- ferroelectric lithium tantalate, nickel replacing lithium, 1 in 8: r2SCAN meta-GGA lattice parameter a 5.143 Å, unit-cell edge length c 13.85 Å, doped-site bond distance d_avg, averaged over the 6 nearest neighbours 2.117 Å, ΔV_atom/V_atom 0.594 %